Calculations on N on O's site next to interstitial H in α-quartz GeO2 (P3121) (charge 0, C1 symmetry, atom: the defect's N, with 1 H and 2 Ge as neighbours) with r2SCAN yield a largest wavenumber from the one-atom partial Hessian (rest of the lattice frozen) of 990 cm^-1, a second-highest vibrational wavenumber from the single-atom partial Hessian (all other atoms frozen) of 890 cm^-1 and a single-atom vibrational frequency in the softest direction with all other atoms frozen of 380 cm^-1.
Calculations on a surface Si atom (bonded to 3 Si, and to N of the adsorbate; 1.4 Å below the adsorbate-free surface's top heavy atom) beside reacted Ta(NMe2)5 (split into C8H24FN4Ta (with F from the slab, with no bond to the surface) and C2H6N (on Si)) on 2×1-reconstructed Si(100) slab with both atoms of every dimer singly F-terminated (surface coverage 0.85 nm⁻²) with r²SCAN on r²SCAN+rVV10 geometries (remark: other products may be lower) yield a Q$_{Bader}$ of Si (ground state) of 1.06 e.